First-principles data

Task: estimate the LAK on r2SCAN geometries result for an O atom (neighbours Ga at 1.84 Å (which has 4 O), Ga at 1.87 Å (5 O), In at 2.09 Å (5 O); 2.75 Å from the defect) at an O vacancy holding one H (charge +1; as H on metal; the missing O was bonded to 1 In, 1 Ga and 1 Zn; nearest metals Ga at 2.0 Å, In at 2.3 Å, Zn at 2.5 Å, Ga at 2.8 Å and Ga at 3.2 Å) in InGaZnO4 (amorphous) (remark: such values missed their lab check; a learned potential made the glass).
Answer: electric quadrupole coupling constant C_Q of the O-17 nucleus 5.61 MHz and electric-field-gradient (EFG) asymmetry η 0.36

Q: What does r2SCAN+rVV10 give for an unsupported 8-cation-layer (001) slab cleaved from ferroelectric o-HfO2 (Pca21) (polar axis c, in-plane lattice relaxed, with areas as cut, bare, faces named by its polarization as cut) (remark: not checked against measurements; the film left that phase as it relaxed, and what it became depends on the search)?
A: The lower principal in-plane strain from the bulk's lattice (positive if tensile) is -3.28 %, the higher principal in-plane strain from the bulk's lattice (positive if tensile) is 2.19 % and the energy gained by relaxing the in-plane lattice is 33.4 meV per cation.

Q: What does r2SCAN give for a C-on-O substitution paired with a F interstitial (C_O–F_i) in α-quartz silica (P3221) (charge +1) (remark: such values missed their lab check)?
A: The initial-state O 1s ΔBE referenced to the defect-free host (1 atom, distance to defect center 2.7 Å, algebraic minimum over 2 nonequivalent sites at that distance) is 1.19 eV, the initial-state ΔE_B(O 1s) w.r.t. perfect crystal (one atom at r = 2.7 Å from defect center, higher-valued of 2 site types at this r) is 1.36 eV, the initial-state O 1s BE shift vs. pristine bulk (one atom, 2.8 Å from defect center) is 1.48 eV, the initial-state O 1s BE shift vs. pristine bulk (one atom, 3.0 Å from defect center) is 0.71 eV, the initial-state chemical shift of the oxygen 1s binding energy, referenced to the perfect host, for the atom with the 3rd highest value among 3 distinct kinds located 3.1 Å from the centre of the defect is 0.72 eV and the initial-state chemical shift of the oxygen 1s binding energy with respect to the defect-free host, averaged over 2 atoms 3.1 Å from the defect centre (2nd of 3 environments at that distance in descending order of value) is 0.84 eV.

Q: What does r2SCAN molecular dynamics give for one impact of a neutral 35 eV Ar atom on uncovered Ru(0001) substrate (incident along the normal, aimed at a point 0.1 Å from the middle of the widest gap between the top atoms, on a line that passes 1.46 Å from Ru at the top and 1.58 Å from Ru at the top, slab at 0 K) (remark: one trajectory, not a mean)?
A: The largest depth attained by Ar along the inward normal from the uppermost host atom (negative above it) is 0.25 Å, the distance of closest approach between the projectile and any Ru atom is 1.66 Å and the maximum recoil energy of any Ru target atom is 6.36 eV.

Task: estimate the r2SCAN molecular dynamics result for one impact of a neutral 25 eV Ar atom on clean Si(100) surface with the p(2×2) buckled-dimer reconstruction (incident along the normal, on a line that passes 1.79 Å from Si at the top and 0.84 Å from Si 1.4 Å below the top, slab at 0 K, depths below the host's highest atom, negative above it) (remark: one trajectory, not a mean).
Answer: projectile depth at 36.9 fs 0.26 Å, projectile depth at 40.2 fs 0.48 Å, projectile depth at 78.7 fs 1.25 Å, projectile depth at 180.7 fs 0.26 Å, projectile depth at 297.7 fs -1.67 Å and projectile depth at 378.7 fs -3.31 Å